First-principles data

Compound  Symmetry  System  Theory  1D u_rms(Mg) at 298 K (r2SCAN) [Å]
rhombohedral MgB9N  R-3m  element: Mg  r2SCAN, harmonic  0.104